First-principles data

| Compound | Space group | System | Method | Remark | Result | experiment |
|---|---|---|---|---|---|---|
| InAl7N8 | P3m1 | - | DFT-PBE | - | calculated band gap E_g 1.46 eV | - |
| spinel Sn₃N₄ | Fd3̄m, cubic | under 12 GPa pressure | DFT-PBE | doubtful | harmonic mean of the directional hole effective masses 0.822 m0 | - |
| Sr₂AlTaO₆ | P4/mmm, tetragonal | +3.6% [001]/[100] shear strain | revPBE | - | calculated smallest direct gap 1.702 eV | - |
| rock-salt CaSe | - | +0.75% [110] uniaxial strain | DFT-PBE | - | density ρ 3.715 g/cm^3; avg. NN distance r_NN 2.979 angstrom; minimum distance from Se to its nearest neighbors 2.979 angstrom; longest Se–neighbour distance in the first coordination sphere 2.989 angstrom; mean strain normal to the load axis -0.182 % | unstrained CaSe (Fm-3m): density = 3.82 g/cm³ |
| BaAlGe | P-6m2 | - | PET-MAD-S 1.6 (machine-learned potential) | - | bulk modulus K 51 GPa | - |
| TaMo | Cmmm, orthorhombic | biaxially strained by +1.5% in the (100) plane | EAM (force field) | without LO-TO splitting | top zone-centre optical mode 216 cm-1 | - |
| Na5Cl4Br | R-3m | -2.25% biaxial strain in the (0001) plane, other dimensions held | DFT-PBEsol | - | calculated smallest direct gap 4.223 eV | - |
| cubic BaF2 | Fm-3m | - | DFT-PBE | - | static dielectric constant ε_0 8.8 | static permittivity = 7.33 (cubic, at 2 MHz) |
| Au3Bi | Pmmn | - | DFT-PBE | doubtful: it relaxed to a cell whose proportions differ from the given one's by over 8% | E_f 0.02 eV/atom | - |
| Co₂PdNi₃ | P3m1, trigonal | biaxially strained by -1.5% in the (0001) plane | DFT (LDA) | - | DOS near E_F (about ±0.2 eV) 1.193 states/eV per atom; spin polarization near the Fermi level -71.06 %; maximum site-projected spin moment 1.692 μB | - |
| RhAl₄ | R3̄m, rhombohedral | - | DFT-PBE | - | cell volume per atom 15.7 A^3/atom | - |
| L10 PdNi | - | - | DFT-PBEsol | - | net spin moment 0.54 μ_B/atom | - |